First-principles data

Ca₈SeSTe₆ (Pmm2, #25) by PET-MAD-S 1.6 (machine-learned potential) => shear modulus (Hill average) 10.14 GPa, Young's modulus (Hill average) 27.58 GPa, highest zone-centre vibration of the computed cell 248.8 cm⁻¹, Poisson's ratio (Hill average) 0.360, longitudinal speed of sound in a polycrystal 3.730 km/s, transverse speed of sound in a polycrystal 1.746 km/s
Al3Ga5C2O8 (P1) by GGA-PBEsol => shear modulus (Hill average) 58.34 GPa, Young's modulus (Hill average) 150.3 GPa, highest zone-centre vibration of the computed cell 853.9 cm⁻¹, energy of mixing from Al4CO4 and Ga4CO4 in the Cmc21 structure -2.348 meV/atom, Poisson's ratio (Hill average) 0.288, longitudinal speed of sound in a polycrystal 6.949 km/s
NbLi₃O₄ (I4̄2m, #121) by GAM => shear modulus (Hill average) 32.80 GPa, Young's modulus (Hill average) 82.57 GPa, elastic constant C11 83.10 GPa, elastic constant C12 42.69 GPa, elastic constant C13 45.08 GPa
InNa₃P₂O₈ (C2/m, #12) by SevenNet-0+D3(BJ) (machine-learned potential) => shear modulus (Hill average) 40.28 GPa, Young's modulus (Hill average) 102.9 GPa, Poisson's ratio (Hill average) 0.278, longitudinal speed of sound in a polycrystal 5.936 km/s, transverse speed of sound in a polycrystal 3.292 km/s, elastic Debye temperature 477.9 K
Zn₂HgCdTeSe₃ (Cm, #8) by Stillinger-Weber (force field) => shear modulus (Hill average) 27.15 GPa, Young's modulus (Hill average) 70.78 GPa, highest zone-centre vibration of the computed cell 303.3 cm⁻¹, energy of mixing from CdHgZn2Te4 and CdHgZn2Se4 in the Cm structure -1.799 meV/atom, Poisson's ratio (Hill average) 0.303, longitudinal speed of sound in a polycrystal 3.912 km/s
Sc₂CaO₄ (Fd3̄m, #227) by rigid-ion Morse (force field) => shear modulus (Hill average) 42.28 GPa, Young's modulus (Hill average) 115.9 GPa, elastic constant C11 181.5 GPa, elastic constant C12 133.9 GPa, elastic constant C44 62.04 GPa, Poisson's ratio (Hill average) 0.371
SrCr2Sb2 (P-3m1) by PET-OMat-S (machine-learned potential) => shear modulus (Hill average) 16.64 GPa, Young's modulus (Hill average) 44.28 GPa, elastic constant C11 63.74 GPa, elastic constant C12 37.61 GPa, elastic constant C13 31.14 GPa, elastic constant C33 65.43 GPa
AgLiB₂Te₄ (I4̄, #82) by MACE-MPA-0 (machine-learned potential) (remark: doubtful: it relaxed to a cell whose proportions differ from the given one's by over 8%) => shear modulus (Hill average) 4.45 GPa, Young's modulus (Hill average) 12.82 GPa, elastic constant C11 43.66 GPa, elastic constant C12 26.13 GPa, elastic constant C13 34.39 GPa, elastic constant C33 38.00 GPa
ZnLu₂BaSe₅ (I4/mcm, #140) by PET-MAD-S 1.6 (machine-learned potential) => shear modulus (Hill average) 32.83 GPa, Young's modulus (Hill average) 84.07 GPa, elastic constant C11 98.20 GPa, elastic constant C12 47.36 GPa, elastic constant C13 39.35 GPa, elastic constant C33 127.5 GPa
SrHN (I4mm, #107) by PET-OMAD-S (machine-learned potential) => shear modulus (Hill average) 25.79 GPa, Young's modulus (Hill average) 67.70 GPa, elastic constant C11 126.7 GPa, elastic constant C12 24.12 GPa, elastic constant C13 27.80 GPa, elastic constant C33 129.0 GPa
HfWZr2C4 (Pmmm) by PET-OMat-S (machine-learned potential) => shear modulus (Hill average) 176.5 GPa, Young's modulus (Hill average) 428.8 GPa, Poisson's ratio (Hill average) 0.214, longitudinal speed of sound in a polycrystal 6.917 km/s, transverse speed of sound in a polycrystal 4.170 km/s, elastic Debye temperature 597.6 K
Al2Sn4O11 (P-1) by rVV10 => shear modulus (Hill average) 59.82 GPa, Young's modulus (Hill average) 155.8 GPa, highest zone-centre vibration of the computed cell 974.5 cm⁻¹, Poisson's ratio (Hill average) 0.302
V4WOs (Cmmm) by PET-OMat-S (machine-learned potential) => shear modulus (Hill average) 96.41 GPa, Young's modulus (Hill average) 254.2 GPa, Poisson's ratio (Hill average) 0.318, longitudinal speed of sound in a polycrystal 5.606 km/s, transverse speed of sound in a polycrystal 2.893 km/s, elastic Debye temperature 401.3 K
Hg₂ZnTeSSe (P2₁, #4) by Stillinger-Weber (force field) => shear modulus (Hill average) 21.99 GPa, Young's modulus (Hill average) 58.71 GPa, Poisson's ratio (Hill average) 0.335, longitudinal speed of sound in a polycrystal 3.494 km/s, transverse speed of sound in a polycrystal 1.741 km/s, elastic Debye temperature 194.1 K
Zn₅CdS₄Se₂ (P3m1, #156) by PET-MAD-S 1.6 (machine-learned potential) => shear modulus (Hill average) 28.15 GPa, Young's modulus (Hill average) 74.03 GPa, elastic constant C11 105.6 GPa, elastic constant C12 49.68 GPa, elastic constant C13 40.70 GPa, elastic constant C33 127.7 GPa
Pd₆TiZr₂Mg₃ (Immm, #71) by EAM (force field) => shear modulus (Hill average) 33.16 GPa, Young's modulus (Hill average) 92.16 GPa, highest zone-centre vibration of the computed cell 319.1 cm⁻¹, energy of mixing from MgZrPd2 and MgTiPd2 in the Fm-3m structure -9.115 meV/atom, Poisson's ratio (Hill average) 0.390, longitudinal speed of sound in a polycrystal 5.019 km/s